Within PET-OMat-S (machine-learned potential), an ultrathin sheet of Al3GaN4 (remark: doubtful: the cell and its end members may not have kept one structure) is found to have an alloy formation energy referenced to the corresponding AlN and GaN sheets of 5.089 meV atom⁻¹.